Calculated properties

| crystal | symmetry | case | functional | formation energy [eV per atom] | observed |
|---|---|---|---|---|---|
| Na3As-type Li3P | - | - | DFT-r2SCAN | -0.80 | - |
| BiCoGeO5 | No. 14 | - | r²SCAN+U+rVV10 | -1.55 | - |
| Fe3ReO8 | No. 1 | - | DFT-HSE06 | -1.56 | - |
| BiRhRuO6 | No. 7 | no spin | r²SCAN+rVV10 | -1.12 | - |
| ScSnSbS5 | No. 11 | - | r²SCAN+rVV10 | -0.97 | - |
| ZrWO4 | P21/c | - | DFT-r2SCAN | -2.88 | - |
| KPF6 | No. 148 | - | DFT-r2SCAN | -3.02 | KPF6 (phase not stated): formation enthalpy = -2350.6 kJ/mol |
| Cr5HfNb6Se18 | No. 162 | - | DFT-r2SCAN | -1.00 | - |